Computed values

crystal, system, theory, remark, result
"2,2,6,6-tetramethyl-3,5-heptanedione (enol) adsorbed on dried amorphous SiO2, with strained, exposed Si and 1.4 free OH per nm²", "coverage 0.34 per nm², intact", r2SCAN+rVV10, "one small patch, and a learned potential made the glass; the surface is metastable, as it has a lower form", shortest bond from adsorbate O to surface Si 1.71 Å; shortest H···acceptor distance in an O-H···O hydrogen bond from the adsorbate 1.56 Å; maximum adsorption-induced C–O bond length change 0.042 Å; largest change in C-C bond length on adsorption -0.039 Å; maximum adsorption-induced O–H bond length change -0.011 Å
Pt_5 cluster on 1L-WS2, prior to any reaction with the substrate, GGA-PBEsol, the same calculation in r2SCAN+rVV10 missed its lab check, energy of the heaped or upright form less the flat-lying form -1.30 eV
amorphous HfO2 with 6.7 OH/nm², "bis(ethylcyclopentadienyl)ruthenium adsorbed on a full inhibitor layer of trimethoxy(propyl)silane (bound by Si(nPr)(OMe)3 + H* → SiC5H13O2* + CH4O; 2.5 per nm²), less one molecule per cell,, simulation cell cross-section 1.19 nm²", transition-state theory on ωB97M-V//r2SCAN+rVV10, not checked against measurements; one patch of a glass that a learned potential made; with estimated vibrations, kB T² d ln k_des/dT for molecular desorption at 250 °C 1.04 eV; log10 k_des (k_des in s⁻¹) for desorption of the intact molecule at 150 °C 5.8; log10 k_des (k_des in s⁻¹) for desorption of the intact molecule at 250 °C 8.2; log10 k_des (k_des in s⁻¹) for desorption of the intact molecule at 350 °C 9.8
"W-substituted In2O3 (Ia-3, 3.12% of In atoms replaced, dopant density 9.5×10²⁰ cm⁻³)", "dopants: neutral and periodic, site neighbors: 6 O, lattice: undoped r2SCAN, site symmetry: 2, SOC: off", TASK on r2SCAN geometries, "not checked against measurements; another form is close in energy, and other methods may prefer it", EF − EC 1.093 eV
rupture of the Si–N linkage of Si(OH)3–NH2 (a molecular model of silicon nitride) on reaction with the F⁻ ion in water, "4 additional explicit water molecules, 1 M etchant, associative pathway, not the lowest path found", DLPNO-CCSD(T)/CBS//B3LYP-D4 plus ωB97M-V/SMD solvation, this method missed its lab check; ωB97M-V's Si-N barriers are far below those from measured etch rates, "free energy of activation ΔG_act (25 °C, max. rise from reactants or any prior minimum) 51.6 kJ mol⁻¹"
reaction Ru(cymene)(tmm)(g) + 28 H2O(g) → Ru(s) + 14 CO2(g) + 38 H2(g), "cymene: p-cymene, tmm: trimethylenemethane", r2SCAN+rVV10//rev-vdW-DF2, "this method missed its lab check, putting depositions too far uphill", "electronic contribution to the reaction energy 16.47 eV; free energy change of the reaction at 200 °C, 1 bar of each gas -2.04 eV; free energy change of the reaction at 300 °C, 1 bar of each gas -4.49 eV; free energy change of the reaction at 400 °C, 1 bar of each gas -7.05 eV"
bilayer of α-In2Se3-type In2S3 (fourfold side down) midway between AbBcA BaAcB and AbBcA CbBaC stacking, "sites labeled bottom to top, uppercase for anions and lowercase for cations", HSE06-D3(BJ) on r2SCAN+rVV10 geometries, "not checked against measurements; a layer's own planes slip at some shifts, so it may keep its form only by symmetry; sensitive to the layer spacing, which this method didn't relax", energy relative to AbBcA BaAcB stacking 29.75 meV per unit cell
amorphous-phase InGaZnO4, "O atom (of a hydroxyl; neighbours Zn at 2.04 Å (which has 4 O), Zn at 2.09 Å (5 O), In at 2.15 Å (6 O); H at 0.987 Å; 0.99 Å from the defect) at interstitial H (charge +1; as a hydroxyl; nearest metals Zn at 2.4 Å, Zn at 2.5 Å, Zn at 2.6 Å, In at 2.7 Å and Zn at 2.9 Å)", r²SCAN, such values missed their lab check; a learned potential made the glass; includes a lasting rearrangement of the glass, ¹⁷O quadrupolar coupling constant C_Q -5.14 MHz; electric field gradient asymmetry parameter 0.62
gas-phase reaction Si(nPr)(OMe)3 → Si(OMe)3 + nPr, -, ωB97M-V//PBE0-D3(BJ), -, "bond dissociation enthalpy at 298 K 399.7 kJ mol⁻¹; free energy change ΔG for the reaction at 298 K, 1 bar 341 kJ mol⁻¹; free energy change ΔG for the reaction at 500 K, 1 bar 299 kJ mol⁻¹; free energy change ΔG for the reaction at 700 K, 1 bar 258 kJ mol⁻¹"
gaseous TiCpMe, name: (cyclopentadienyl)(methyl)titanium, PBE0-D3(BJ)//ωB97X-D3(BJ), not checked against measurements, IP_vert 6.27 eV; adiabatic ionization energy 6.15 eV; VEA 0.26 eV
gaseous MoCl(PMe3), name: chloro(trimethylphosphine)molybdenum, ωB97M-V without VV10//ωB97X-D3(BJ), not checked against measurements, isotropic static electronic polarizability 19.4 Å^3
zincite (ZnO), "(H_i + Vac_Zn) complex, charge +1, spin 1, about Cs symmetry, nucleus: Zn with 4 O at 1.94 to 2.01 Å, 2.01 Å from the atom with the most spin, mean of 2 alike, the higher in isotropic coupling's size of 2 such", r2SCAN on HSE06 geometries, -, ⁶⁷Zn quadrupolar coupling constant CQ 13.2 MHz; net unpaired spin inside the atomic Voronoi polyhedron 0.012 electrons
gas-phase ligand exchange Al(CH3CH(CH3)O)(CH3)2 + SiH2Cl2 → Al(CH3)2Cl + SiH2ClOCH(CH3)2, -, r2SCAN-D4//ωB97X-D3(BJ), not checked against measurements, ΔHr(T = 298 K) -44.0 kJ mol⁻¹
"adsorbate-free NiSi(010) (space group Pnma, shortest lattice parameter b)", "etch step HBr(g) → Br (on 2 Ni and 1 Si) + H (on 1 Si) (HBr breaking its H-Br bond), 1.13 nm^2 surface supercell", r2SCAN+rVV10, "not checked against measurements; the surface is metastable, as it has a lower form", E_ads before reaction (negative = bound) -0.34 eV; ΔE_rxn (separated reactants → product) -1.97 eV
gas-phase dissociative attachment (e + HfF2(OH) → OH + HfF2⁻), -, ωB97M-V//ωB97X-D3(BJ), not checked against measurements, 0 K thermochemical limit for the reaction 4.63 eV
amorphous oxide with a metal composition of In:Ga:Zn = 3:1:1, "O atom (bonded to 2 In and 1 Ga at 1.81 to 2.14 Å), sample 3, generated by quenching, no defect introduced", HSE06 on r2SCAN geometries, such values missed their lab check; a learned potential made the glass, ¹⁷O quadrupolar coupling constant C_Q 5.24 MHz